{"formula": "rhombohedral CaMgO4", "sg": "R-3", "case": "P-1 order with 50% unlike pairs", "xc": "N12-SX", "remark": "doubtful: it includes the strain energy of another functional's geometry", "energy relative to the P21/c ordering [meV per atom]": 25.86}
{"formula": "SnGeSe2", "sg": "Pmc21", "xc": "hybrid DFT (HSE06)", "remark": "doubtful: it includes the strain energy of another functional's geometry", "energy relative to the P21/c ordering [meV per atom]": 2.756}